Calculated properties

Compound & Symmetry & Case & Functional & Remark & Result \\
\hline
neutral Br atom interacting with a neutral Rb atom in vacuum & - & lowest electronic state found, relative to the separate atoms & scalar-relativistic PBE0 & not checked against measurements & interaction energy (0.3 Å apart) 8280.4 eV; interaction energy (0.35 Å apart) 5605.0 eV; interaction energy (0.4 Å apart) 3884.9 eV; interaction energy (0.45 Å apart) 2783.4 eV; interaction energy (0.5 Å apart) 2069.3 eV; interaction energy (0.6 Å apart) 1137.3 eV \\
InGaZnO$_{4}$ in the amorphous phase & - & O atom (bonded to 1 In and 3 Zn; 3.70 Å from the defect) at interstitial H (charge +1; as a hydroxyl; nearest metals Ga at 2.3 Å, Zn at 2.4 Å, Zn at 2.6 Å, In at 2.8 Å and In at 2.8 Å) & LAK on r2SCAN geometries & such values missed their lab check; a learned potential made the glass; includes a lasting rearrangement of the glass; the sign means little, as η is near 1 & quadrupole coupling C_Q of ¹⁷O 1.62 MHz \\
a 4-layer stack of GaS in AbbA BccB CaaC AbbA stacking & - & sites lettered from the bottom, anions in capitals & optB86b-vdW & not checked against measurements & lattice constant (fixed at the lone layer's) 3.592 Å; interlayer binding energy (per interface) 19.26 meV/Å²; electrostatic potential step (vacuum above minus below) -48.0 mV; out-of-plane 2D polarization (positive upward) -0.425 pC/m \\
aqueous equilibrium [CeF5(H2O)]²⁻ ⇌ [CeF5(OH)]³⁻ + H⁺ & - & - & r2SCAN-D4/SMD//B3LYP-D4 with 12 explicit outer waters & the same calculation in ωB97M-V/SMD missed its lab check; the method's mean absolute error on like measurements is 2.6 log units; Ce's f orbital was held fixed, which can move it by several kJ/mol & pKa at 25 °C 7.8 \\
ZnTe & - & Hf substitutional on Zn (Hf$_{Zn}$) & r2SCAN+rVV10 with HSE06 band edges & spin-orbit coupling matters here, and is left out; less sure for a partly filled d or f shell; a charge may not be stable & transition level above valence band (0/-1) 2.08 eV; transition level below conduction band (0/-1) 0.24 eV; transition level above valence band (-1/-2) 2.17 eV; transition level below conduction band (-1/-2) 0.16 eV \\
gaseous AlCp & - & name: (cyclopentadienyl)aluminium & binary-encounter-Bethe (BEB) theory on Hartree-Fock orbitals with an ωB97M-V threshold & not checked against measurements & peak total electron-impact ionization cross section 14.2 Å²; electron energy at the peak of the ionization cross section 64 eV \\
RhHCl$_{2}$/Rh(111) & - & - & RPBE//rev-vdW-DF2 & the same calculation in rev-vdW-DF2 missed its lab check & formation energy (against Rh(s), HCl(g) and H2(g)) -0.66 eV \\
monoclinic NbSe$_{3}$ & P2$_{1}$/m, #11 & r2SCAN structure, axes b < a < c & PBEsol + Boltzmann transport with a constant mean free path & the same calculation in r2SCAN missed its lab check; without dispersion, so weakly bound layers or chains may lie too far apart; so anisotropic that a polycrystal's value can lie far from the mean; numerically unsure, as it hardly conducts in one direction & apparent carrier density from the size of the mean Hall coefficient at 295 K 0.137 ×10²² cm⁻³ \\
gaseous ZnEt(vinyl)⁻ & - & doublet, anion of: ethyl(vinyl)zinc & ωB97X-D3(BJ) & the ion is at best metastable & shortest Zn-C distance (center to ligand) 2.017 Å; longest Zn-C distance (center to ligand) 2.027 Å; C-Zn-C angle 131 degrees \\
gas-phase reaction Ir(hfac)(cod) + H2 → IrH(cod) + Hhfac & - & cod: 1,5-cyclooctadiene, hfac: hexafluoroacetylacetonato & transition-state theory on r2SCAN-D4//PBE0-D3(BJ) & not checked against measurements; the saddle lies below the separated products; oxidative addition wasn't searched & log10 of the rate per molecule in s⁻¹ under 100 Pa of the co-reactant (200 °C) -12.1; log10 of the rate per molecule in s⁻¹ under 100 Pa of the co-reactant (300 °C) -8.0; log10 of the rate per molecule in s⁻¹ under 100 Pa of the co-reactant (400 °C) -5.2 \\
hexagonal Os$_{2}$B$_{3}$ & P6$_{3}$/mmc, #194 & r2SCAN structure & GGA-PBEsol & - & product ρλ of resistivity and mean free path (constant mean free path, along a) 12.6 ×10⁻¹⁶ Ω m²; product ρλ of resistivity and mean free path (constant mean free path, along c) 25.8 ×10⁻¹⁶ Ω m²; product ρλ of resistivity and mean free path (constant mean free path, from the conductivity's mean over directions) 15.2 ×10⁻¹⁶ Ω m² \\
amorphous In-Ga-Zn oxide (In:Ga:Zn = 2:1:1) & - & O atom (bonded to 3 In and 1 Zn at 1.98 to 2.48 Å), defect-free, quenched sample 3 & r2SCAN with semicore states & such values missed their lab check; a learned potential made the glass; the sign means little, as η is near 1 & quadrupole coupling C_Q of ¹⁷O 0.97 MHz \\
cubic BAs & - & W interstitial (W$_{i}$) & r2SCAN with HSE06 band edges & a lower state may be missing & zero phonon line (electron capture at charge +1) 1.13 eV; relaxation energy (electron capture at charge +1) 0.15 eV; mean phonon energy (electron capture at charge +1) 39 meV; lower bound on the Huang Rhys factor (electron capture at charge +1) 3.8; classical barrier to nonradiative capture (electron capture at charge +1) 1.65 eV; emission width at 300 K (electron capture at charge +1) 0.22 eV \\
interstitial H near the interface of amorphous Al2O3 on amorphous SiO2 & - & 1.5 Å into the amorphous SiO2 from interface 2, bonded to 1 O at charge +1, bonded to 1 Al at charge -1, Fermi level at the VBM of amorphous Al2O3, against H2 molecules & r²SCAN & one site in one model; not checked against measurements & formation energy (charge +1) -2.40 eV; formation energy (charge 0) 2.25 eV \\
reaction Ru(chd)* → Ru(cyclo[CH2CHCHCHCHCH])* + H* on Ru(0001) & - & chd: 1,3-cyclohexadiene & optB88-vdW//rev-vdW-DF2 & this method puts whole depositions too far uphill & reaction energy (each species adsorbed separately) -0.28 eV \\
gas-phase dissociative electron attachment e⁻ + GaH2(NEtMe) → GaH(NEtMe)⁻ + H & - & - & ωB97M-V//ωB97X-D3(BJ) & not checked against measurements & thermochemical threshold energy at 0 K 2.11 eV \\
combined attack of HF and H$_{3}$O⁺ on GeH$_{3}$-OH with Ge–O bond breaking in aqueous medium & - & 3 further explicit waters, etchant at 1 mol/L, its parts already together, associative path & PBE0-D3(BJ)/SMD//B3LYP-D4 & this method missed its lab check; rough, as its top isn't a saddle & Gibbs energy barrier at 25 °C (largest rise from the reactants or any minimum reached first) 17.9 kJ/mol; log10 of the Eyring rate per bond in s⁻¹ (25 °C, 1 mol/L of preassociated etchant) 9.7 \\
gaseous CrMe⁻ & - & quintet, anion of: methylchromium & PBE0-D3(BJ)//ωB97X-D3(BJ) & - & electronic energy of the septet relative to the quintet 0.11 eV \\
amorphous In-Ga-O with In:Ga = 2:1 & - & In atom (with a share of the trapped electrons; neighbours O at 2.09, 2.25, 2.35, 2.40, 2.42 and 2.46 Å; nearest metal In at 2.90 Å; 6.41 Å from the defect) at interstitial H (charge -1; as a hydroxyl; nearest metals Ga at 2.3 Å, In at 2.6 Å, Ga at 2.7 Å, In at 3.0 Å and Ga at 3.5 Å) & LAK on r2SCAN geometries & such values missed their lab check, which had only other elements; a learned potential made the glass; it may ionize in a larger cell; metals trap two of the electrons, and in HSE06 such forms are almost never as stable as charge +1; includes a lasting rearrangement of the glass & quadrupole coupling C_Q of ¹¹⁵In -282 MHz; field-gradient asymmetry η 0.57 \\
C$_{2}$H$_{5}$* → CH$_{3}$CH* + H* on the Al-terminated Al$_{3}$Ta(110) surface & - & - & rev-vdW-DF2 & not checked against measurements & reaction energy (each species adsorbed separately) 0.60 eV \\
the gas-phase reaction Ti(NMe2)3(NEt2) → Ti(NMe2)2(NEt2) + NMe2 & - & - & a collision-limit estimate on ωB97M(2)//PBE0-D3(BJ) & not checked against measurements & log10 of an upper bound on the high-pressure rate constant in s⁻¹ (200 °C) -18.1; log10 of an upper bound on the high-pressure rate constant in s⁻¹ (300 °C) -11.5; log10 of an upper bound on the high-pressure rate constant in s⁻¹ (400 °C) -6.9 \\
the aqueous equilibrium [InCl3(H2O)3] ⇌ [InCl3(OH)(H2O)2]⁻ + H⁺ & - & - & PBE0-D3(BJ)/SMD//B3LYP-D4 with no outer waters and a literature proton hydration energy & the same calculation in ωB97M-V/SMD missed its lab check; the method's mean absolute error on like measurements is 4.1 log units & pKa at 25 °C 7.7 \\
anatase-phase TiO$_{2}$ in which 1 Sr and 2 Ta replace Ti atoms in a cell of 16 formula units & - & lowest arrangement found, stress-free, space group C2, the ideal anatase cell's axes a ≤ b, single domain at 0 K and fixed strain & r2SCAN+rVV10 with PBEsol's Born charges and ε∞ & this method missed its lab check & lowest principal static permittivity 25.5; middle principal static permittivity 46.8; highest principal static permittivity 50.1 \\
a Si dangling bond (backed by two Si and one O) with added O near the interface of HfO2 on Si(001) & - & 0.5 Å into the Si from interface 1, the upper (001) face of Si against HfO2 & HISS & one site in one model; shallow levels aren't counted; a lower structure may be missing; the passivant also bonds to other atoms & stable charge across the gap of Si -1 e \\